Computed values

PBEsol (partly with r2SCAN force constants) + T-matrix and Boltzmann transport gives cobalt at the silicon position (Co<sub>Si</sub>) in 3C-SiC (+1 charge state, 1 × 10²⁰ defects per cm³, excluding phonon scattering by free carriers) (remark: the same calculation in r2SCAN missed its lab check on dopants that give free carriers; the defect's scattering is probably a little low; from a small supercell, whose images affect the defect strongly) a mean phonon relaxation rate due to defect scattering at 2 THz of 0.17 ns⁻¹, a mean phonon relaxation rate due to defect scattering at 3 THz of 1.0 ns⁻¹, a mean phonon relaxation rate due to defect scattering at 4 THz of 4.6 ns⁻¹, a mean phonon relaxation rate due to defect scattering at 6 THz of 150 ns⁻¹, a mean phonon relaxation rate due to defect scattering at 8 THz of 100 ns⁻¹ and a mean phonon relaxation rate due to defect scattering at 12 THz of 83 ns⁻¹.